When ordered PdGe0.5Si0.5 (Pmc2_1, #26) (in the unit cell of Ni2GeSi) is calculated with r2SCAN, the electronic density of states near the Fermi level (within about 0.2 eV) is 0.213 states/eV per atom.

We ran PBEsol on Ca2InIrO6 (C2/m, #12) (in the unit cell of Sr2IrInO6) and found that its electronic density of states near the Fermi level (within about 0.2 eV) is 0.492 states/eV per atom and its maximum local spin moment is 1.069 μ_B.

When Sn4SiGe3 (R3m) is calculated with HLE17, the electronic density of states near the Fermi level (within about 0.2 eV) is 0.096 states/eV per atom.

We ran PBEsol on AgVS2 (R3m) (on the lattice of NaVS2) and found that its electronic density of states near the Fermi level (within about 0.2 eV) is 1.000 states/eV per atom, its mean Fermi velocity ⟨v_F⟩ is 1.107 10⁵ m/s, its spin polarization near the Fermi level is 95.98 % and its maximum local spin moment is 1.790 μ_B.